Computed values

Q: What does HSE06 give for K6H4ClF (C2/m)?
A: The Hill-averaged shear modulus GH is 10.77 GPa, the Hill Young's modulus EH is 26.36 GPa, the K3H2F–K3H2Cl mixing energy (P-3m1 endmembers as reference) is 13.53 meV atom⁻¹, the Poisson's ratio from the Hill-averaged bulk and shear moduli is 0.224, the longitudinal sound speed in the polycrystalline material is 4.224 km s⁻¹ and the shear sound speed (polycrystalline) is 2.520 km s⁻¹.

Q: What does r2SCAN+D3(BJ) give for a Cd dopant on a Sc site (site 2 of 2) in BiSc2SbTe6 (P1) (1 in 6)?
A: The lattice parameter a is 4.215 Å, the cell parameter along the b axis is 7.356 Å, the lattice constant c is 10.48 Å, the ⟨d⟩ from the doped site to its 6 NNs is 3.119 Å and the change in cell volume per atom is 0.145 %.

Q: What does PBEsol give for a (100)-oriented slab of Ca4GeS5 (about 9 Å thick (on the ordered crystal's own axes), with Zn for the outermost Ca)?
A: The electron affinity (EA) is 3.33 eV.

Q: What does PBEsol give for the RuGdSi(100) surface (P4/nmm) (4.2 Å film)?
A: The average nearest-neighbor distance ⟨dNN⟩ is 2.455 Å, the slab thickness d between the centres of the outermost atoms is 2.049 Å and the shortest nearest-neighbor distance is 2.357 Å.

Q: What does HSE06 give for the Ni2RhTe6(11-20) surface (P-31m) (10.1 Å film)?
A: The DOS within ~0.2 eV of EF is 0.303 states/eV per atom.

Q: What does LDA give for a (100)-oriented slab of Zr2Ge (about 10 Å thick)?
A: The work function Φ is 3.87 eV.

Q: What does r2SCAN give for Al8Cu2AgNi3 (Pm)?
A: The DOS within ~0.4 eV of EF is 0.370 states/eV per atom.

Q: What does r2SCAN+SOC give for the La2SbO2(101) surface (I4/mmm) (11.5 Å film) (remark: doubtful: it includes the strain energy of another functional's geometry)?
A: The surface energy is 0.74 J m-2.

Task: estimate the HSE06 result for an Au dopant on an Ag site in InZn2AgSr (C2) (1 in 5).
Answer: energy of substitution -0.81 eV

Q: What does PBEsol give for a Ga dopant on an Al site (7-fold site) in Al3Pd4Y (R-3m) (1 in 12)?
A: The energy of substitution is 0.34 eV.

Q: What does rVV10 give for a nanosheet of ReZrS4 (C2/m) (2 layers)?
A: The cleaving energy is 0.45 J m-2.

Task: estimate the PET-OMat-S (machine-learned potential) result for Pt3Co7Fe4 (P4mm).
Answer: single-crystal elastic constant C44 122.4 GPa and Poisson's ratio from the Hill-averaged bulk and shear moduli 0.312